{"compound": "non-crystalline SiO2 with 4.1 surface OH groups per square nanometer", "system": "reaction O-H* + HfCp(OMe)3 → O-Hf(C5H5)(OMe)2* + MeOH (HfCp(OMe)3 = (cyclopentadienyl)trimethoxohafnium) at a full inhibitor layer of bis(dimethylamino)dimethylsilane (bound by SiMe2(NMe2)2 + H* → SiC4H12N* + C2H7N; 2.1 per nm²), 1.45 nm² surface unit cell", "method": "ωB97M-V//r²SCAN+rVV10", "remark": "not checked against measurements; one patch of a glass that a learned potential made; the slab has a lower form", "transition-state energy relative to the separated reactants [eV]": -0.30, "transition-state energy relative to the adsorbed state [eV]": 0.63, "transition-state energy difference between the inhibited and uninhibited surfaces (inhibited − uninhibited, each at its best site) [eV]": 0.78, "energy change of reaction from isolated reactants to adsorbed products [eV]": -0.93, "ΔE_r for non-interacting reactants going to non-interacting products [eV]": -0.43}
{"compound": "bare W(110)", "system": "reaction HfI4 → HfI3* + I* at a full inhibitor layer of aniline (bound by aniline → C6H6N* + ½ H2; 2.0 per nm²), less one molecule per cell,, 1.48 nm² cell", "method": "rev-vdW-DF2//r²SCAN+rVV10", "remark": "not checked against measurements; from a constrained structure, not a true saddle", "transition-state energy relative to the separated reactants [eV]": -4.28, "transition-state energy difference between the inhibited and uninhibited surfaces (inhibited − uninhibited, each at its best site) [eV]": 0.42}